DFT results

According to r2SCAN+U, GaCuAgF6 (space group No. 15) has an avg. Bader vol. (Ag) of 20.3 Å³, an avg. Bader vol. (Cu) of 9.0 Å³, an avg. Bader vol. (Ga) of 6.5 Å³ and an avg. Bader vol. (F) of 14.2 Å³.
At the r2SCAN+rVV10 level, PtSeO3 (space group P21/m) shows an avg. Bader vol. (Pt) of 20.7 Å³, an avg. Bader vol. (Se) of 14.8 Å³ and an avg. Bader vol. (O) of 12.4 Å³.
At the r2SCAN+rVV10 level, SnZrSe3S (space group No. 31) shows an avg. Bader vol. (Zr) of 13.2 Å³, an avg. Bader vol. (Sn) of 16.1 Å³, an avg. Bader vol. (Se) of 32.1 Å³ and an avg. Bader vol. (S) of 29.1 Å³.
At the r²SCAN level, In2Mg2Ba (space group No. 139) shows an avg. Bader vol. (Ba) of 30.7 Å³, an avg. Bader vol. (Mg) of 10.7 Å³ and an avg. Bader vol. (In) of 48.7 Å³.